Calculated properties

Task: estimate the a hydrogen-like model (on r2SCAN+rVV10's band mass) result for a Li substitutional on Be in Be3I2Te2 in P-4m2, No. 115 (remark: a hydrogen-like estimate).
Answer: depth of the impurity acceptor level above the top of the valence band 0.22 eV and deepest defect level measured from the nearest band edge 0.22 eV